Sc2InGa2N5 [No. 166], lattice parameters set to Sc2InAl2N5 values by PBE (remark: doubtful) → harmonic average of the effective mass of holes over crystal directions 0.463 mₑ
Sc2GeSiO7 [No. 8] by WC (remark: doubtful) → harmonic average of the effective mass of holes over crystal directions 2.992 mₑ
GaAl4As5 [No. 8], ε_[001] = -1%, uniaxial by mBJ → harmonic average of the effective mass of holes over crystal directions 0.309 mₑ
B2NP [P-6m2] by vdW-DF2 → harmonic average of the effective mass of holes over crystal directions 0.184 mₑ
MgGeZnO3 [No. 156], lattice parameters set to MgCdZnO3 values by r2SCAN → harmonic average of the effective mass of holes over crystal directions 4.698 mₑ
In2GaAl4P7 [No. 44] by PBE → harmonic average of the effective mass of holes over crystal directions 0.374 mₑ
silver plumbite [No. 15] by vdW-DF-cx (remark: doubtful: it relaxed to a cell whose proportions differ from the given one's by over 8%) → harmonic average of the effective mass of holes over crystal directions 1.202 mₑ
Cd3Ga2SnO8 [No. 8], biaxially strained by -1.2% in the (001) plane by PBE+D3(BJ) (remark: doubtful) → harmonic average of the effective mass of holes over crystal directions 1.832 mₑ
zirconium orthogermanate [No. 65] by PW91 → harmonic average of the effective mass of holes over crystal directions 1.658 mₑ
Pb2BiNbO6 [No. 25], at 4 GPa by mBJ (remark: doubtful) → harmonic average of the effective mass of holes over crystal directions 1.437 mₑ
WMoS4 [No. 8], biaxially strained by -3.6% in the (100) plane by GFN1-xTB (tight binding) → harmonic average of the effective mass of holes over crystal directions 0.907 mₑ, elastic strain energy 32.09 meV atom⁻¹, average in-plane stress (tensile positive) -8.838 GPa
BaSnS2 [No. 14] by LDA → harmonic average of the effective mass of holes over crystal directions 0.397 mₑ
SnGe3O8 [No. 71], ε_[010] = +2.4%, uniaxial by PBEsol → harmonic average of the effective mass of holes over crystal directions 1.350 mₑ, elastic strain energy 5.926 meV atom⁻¹, σ (uniaxial, tension positive) 8.050 GPa
In2SeS, isolated sheet, +0.5% equibiaxial in-plane strain by r2SCAN → harmonic average of the effective mass of holes over crystal directions 3.219 mₑ
GeSi2N4 [No. 74], (001)-plane biaxial strain: +1.6%, cell clamped out of plane by GFN1-xTB (tight binding) → harmonic average of the effective mass of holes over crystal directions 1.447 mₑ, elastic strain energy 7.468 meV atom⁻¹, average in-plane stress (tensile positive) 7.602 GPa
cubic perovskite strontium zirconium trioxide by TASK (remark: doubtful) → harmonic average of the effective mass of holes over crystal directions 1.328 mₑ
HfZrGe2O8 [No. 82] by WC (remark: doubtful) → harmonic average of the effective mass of holes over crystal directions 1.434 mₑ
MgGeO3 [Cm] by PBEsol (remark: doubtful) → harmonic average of the effective mass of holes over crystal directions 3.899 mₑ
GaAlP2 [No. 115] by revPBE → harmonic average of the effective mass of holes over crystal directions 0.278 mₑ
HgBe3S2Se2 [No. 25] by LDA (remark: doubtful) → harmonic average of the effective mass of holes over crystal directions 0.610 mₑ
cadmium pyrovanadate [No. 12], (001)-plane biaxial strain: -3.6%, cell clamped out of plane by r2SCAN → harmonic average of the effective mass of holes over crystal directions 1.791 mₑ, average in-plane stress (tensile positive) -8.242 GPa
Mg2CdZn2O5 [No. 160], biaxially strained by +0.75% in the (10-10) plane by PBE → harmonic average of the effective mass of holes over crystal directions 0.610 mₑ, elastic strain energy 0.644 meV atom⁻¹, average in-plane stress (tensile positive) 1.312 GPa
CuBiBr2I2 [No. 10], at 1.5 GPa by r2SCAN+D3(BJ) (remark: doubtful) → harmonic average of the effective mass of holes over crystal directions 0.998 mₑ
Ta3NbN4 [No. 5], shear strain of +3.38% between the [010] and [100] directions by rev-vdW-DF2 → harmonic average of the effective mass of holes over crystal directions 0.177 mₑ
Al5P2As3 [No. 44], lattice parameters set to Ga5P2As3 values by r2SCAN+D3(BJ) → harmonic average of the effective mass of holes over crystal directions 0.356 mₑ
Pb6S5Se [No. 12] by PBE (remark: doubtful) → harmonic average of the effective mass of holes over crystal directions 0.136 mₑ
YAl4BN6 [P3m1] by PBEsol → harmonic average of the effective mass of holes over crystal directions 0.734 mₑ
Y3In4N7 [No. 12], lattice parameters set to Y3Sc4N7 values by PBEsol (remark: doubtful) → harmonic average of the effective mass of holes over crystal directions 0.605 mₑ
KMgLuH6 [No. 156] by optB86b-vdW → harmonic average of the effective mass of holes over crystal directions 0.382 mₑ
CdZn2Se3 [No. 156] by PBE → harmonic average of the effective mass of holes over crystal directions 0.209 mₑ, shear modulus (VRH average) 21.36 GPa, modulus of elasticity (Hill average) 56.22 GPa, C11 82.39 GPa, C12 35.01 GPa
In4Al3P3As4 [No. 160] by r2SCAN → harmonic average of the effective mass of holes over crystal directions 0.227 mₑ
lead monoselenide, isolated sheet, +1% in-plane uniaxial strain perpendicular to the shortest lattice vector by rVV10 → harmonic average of the effective mass of holes over crystal directions 0.136 mₑ, elastic strain energy 0.459 meV atom⁻¹, uniaxial stress as force per unit width (positive for tension) 0.334 N/m